DFT results

| crystal | system | functional | remark | log10 of the prefactor of the reaction from the adsorbed state in s⁻¹ (250 °C) | log10 of the rate constant of the reaction from the adsorbed state in s⁻¹ (250 °C) |
|---|---|---|---|---|---|
| bare W(110) slab | reaction Zr(NMe2)4 → Zr(NMe2)3* + NMe2* (Zr(NMe2)4 = tetrakis(dimethylamido)zirconium) at a full inhibitor layer of butanethiol (bound by BuSH → C4H9* + S* + ½ H2; 2.7 per nm²), 1.48 nm² cell, gas at 10 Pa | transition-state theory on r2SCAN+rVV10 | not checked against measurements; from a constrained structure, not a true saddle; the inhibitors move aside, over an unknown barrier; the top may be a constrained point on the way into the layer; with estimated vibrations | 8.4 | 1.4 |